{"formula": "hexagonal perovskite Ba₅Ta₄O₁₅", "case": "Re replacing Ta (Re_Ta) (3-fold site), 1 in every 4 substituted", "xc": "SevenNet-0 (machine-learned potential)", "substitutional energy [eV]": 5.31}
{"formula": "rhombohedral Pd₄In₃", "sg": "R3̄", "case": "Sn replacing In (Sn_In), 1 in every 12 substituted", "xc": "GGA-PBEsol", "substitutional energy [eV]": -0.05}
{"formula": "orthorhombic Ca₅Zn₃", "sg": "Fmmm", "case": "Cu replacing Zn (Cu_Zn) (8-fold site), 1 in every 12 substituted", "xc": "LDA", "remark": "doubtful: it includes the strain energy of another functional's geometry", "substitutional energy [eV]": 0.46}
{"formula": "BaCaCdAs2", "sg": "Cmc21", "case": "K substituting for Ba, 1 in 6", "xc": "GGA-PBEsol", "substitutional energy [eV]": 1.92}
{"formula": "monoclinic LaAu₂ZnAl₂", "sg": "C2/m", "case": "Cd replacing Au (Cd_Au), 1 in every 8 substituted", "xc": "HSE", "substitutional energy [eV]": 1.25}
{"formula": "CrSnO2", "sg": "R-3m", "case": "N substituting for O, 1 in 14", "xc": "r²SCAN", "remark": "doubtful", "substitutional energy [eV]": 3.24}
{"formula": "TiCoSi", "sg": "P-62m", "case": "Ni substituting for Co, 1 in 9", "xc": "SCAN+rVV10", "remark": "doubtful: it includes the strain energy of another functional's geometry", "substitutional energy [eV]": -0.21}
{"formula": "tetragonal AgCuCdSiS₄", "sg": "I4̄", "case": "Tl replacing Cd (Tl_Cd), 1 in every 4 substituted", "xc": "HSE", "remark": "doubtful: it includes the strain energy of another functional's geometry", "substitutional energy [eV]": 1.58}
{"formula": "tetragonal BaBr₂F₈", "sg": "I4̄", "case": "Cl replacing F (Cl_F) (site 2 of 4), 1 in every 32 substituted", "xc": "MS1", "remark": "doubtful: it includes the strain energy of another functional's geometry", "substitutional energy [eV]": 1.84}
{"formula": "wurtzite InP", "case": "Ge replacing P (Ge_P), 1 in every 18 substituted", "xc": "SevenNet-l3i5 (machine-learned potential)", "substitutional energy [eV]": 0.78}
{"formula": "monoclinic ZrS₃", "sg": "P2₁/m", "case": "Mg replacing Zr (Mg_Zr), 1 in every 8 substituted", "xc": "r2SCAN+D3(BJ)", "substitutional energy [eV]": 4.26}
{"formula": "Mg2PN3", "sg": "Cmc21", "case": "Co substituting for P, 1 in 6", "xc": "GGA-PBEsol", "substitutional energy [eV]": 5.16}